At the PET-MAD-S 1.6 (machine-learned potential) level, IrPdCuGa (space group F-43m) (-2% biaxial strain in the (001) plane) shows a lowest optical phonon at the zone centre (negative if imaginary) of 136.9 cm⁻¹.

At the HSEsol level, MgYZn₂Ga (space group I-4m2) (on the lattice of MgYZn2Pb) shows a lowest optical phonon at the zone centre (negative if imaginary) of 67.69 cm⁻¹.

At the r²SCAN+rVV10 level, BN (space group Fmm2) (+1.8% shear strain between [001] and [010]) shows a lowest optical phonon at the zone centre (negative if imaginary) of 767.7 cm⁻¹.

At the r²SCAN level, double perovskite tricalcium tungstate (+1.5% shear strain between [100] and [010]) shows a lowest optical phonon at the zone centre (negative if imaginary) of 75.05 cm⁻¹, a mean electronic relative permittivity of 4.045 and a long-wavelength refractive index (mean over directions) of 2.011.